{"formula": "AlAs2B2P", "sg": "Imm2, No. 44", "xc": "SCAN", "mean electron mass [m_e]": 0.36}
{"formula": "Cd2TiSe2S2", "sg": "Fmm2", "xc": "DFT (r2SCAN)", "mean electron mass [m_e]": 0.67}
{"formula": "Cd2Mg2SSe3", "sg": "Pmm2, No. 25", "xc": "DFT (r2SCAN)", "remark": "doubtful", "mean electron mass [m_e]": 0.26}
{"formula": "CsNa2BiF6", "sg": "R3", "xc": "r2SCAN+rVV10", "mean electron mass [m_e]": 0.83}
{"formula": "CaCu2Se2SiTe2", "sg": "C2, No. 5", "xc": "DFT (PBEsol)", "remark": "doubtful: it relaxed to a cell whose proportions differ from the given one's by over 8%", "mean electron mass [m_e]": 0.33}
{"formula": "Au3K3P2", "sg": "R-3m, No. 166", "xc": "DFT (PBEsol)", "remark": "doubtful", "mean electron mass [m_e]": 0.27}
{"formula": "Pb2BO3Br", "sg": "P321", "xc": "DFT (PBEsol)", "mean electron mass [m_e]": 0.93}
{"formula": "wolframite-type GaO4Ta", "sg": "P2/c, No. 13", "xc": "DFT (r2SCAN)", "mean electron mass [m_e]": 0.92}
{"formula": "NaRhS2", "sg": "R-3m, No. 166", "xc": "TASK", "mean electron mass [m_e]": 0.50}
{"formula": "Ca2Se2SrTe", "sg": "Cm, No. 8", "xc": "DFT (r2SCAN)", "remark": "doubtful", "mean electron mass [m_e]": 0.38}
{"formula": "Ag6NbS8Ta", "sg": "P-4m2, No. 115", "xc": "r2SCAN-L", "mean electron mass [m_e]": 1.58}
{"formula": "F6FeRb", "sg": "R-3m, No. 166", "xc": "DFT (LDA)", "remark": "doubtful", "mean electron mass [m_e]": 5.87}
{"formula": "Mn2O4Sn", "sg": "Cmmm, No. 65", "xc": "DFT (PBEsol)", "mean electron mass [m_e]": 0.35}
{"formula": "KNaZn2Sb2", "sg": "P-3m1", "xc": "MN15-L", "remark": "doubtful", "mean electron mass [m_e]": 0.50}
{"formula": "Au2HgS4Si", "sg": "I-42m, No. 121", "xc": "hybrid DFT (HSE06)", "mean electron mass [m_e]": 0.13}
{"formula": "Al2MgSe4", "sg": "Cccm, No. 66", "xc": "DFT (r2SCAN)", "mean electron mass [m_e]": 0.21}
{"formula": "I6Li2Sn", "sg": "R-3, No. 148", "xc": "rVV10", "remark": "doubtful", "mean electron mass [m_e]": 1.04}
{"formula": "AgGaO8Se2", "sg": "C2/m, No. 12", "xc": "DFT (PBEsol)", "mean electron mass [m_e]": 0.41}
{"formula": "YSc3S8", "sg": "P1", "xc": "DFT (PBEsol)", "mean electron mass [m_e]": 0.42}
{"formula": "Mg2O6SrTe", "sg": "R-3, No. 148", "xc": "DFT (PBEsol)", "mean electron mass [m_e]": 0.42}
{"formula": "CdHgZn2S4", "sg": "P-42m", "xc": "hybrid DFT (HSE06)", "mean electron mass [m_e]": 0.16}
{"formula": "BiCa2O6Sc", "sg": "R3, No. 146", "xc": "r2SCAN+D3(BJ)-ATM", "mean electron mass [m_e]": 0.90}
{"formula": "FrCdICl2", "sg": "P4/mmm", "xc": "optPBE-vdW", "mean electron mass [m_e]": 0.17}
{"formula": "AlInGa4P4Sb2", "sg": "P1", "xc": "optB86b-vdW", "remark": "doubtful", "mean electron mass [m_e]": 0.08}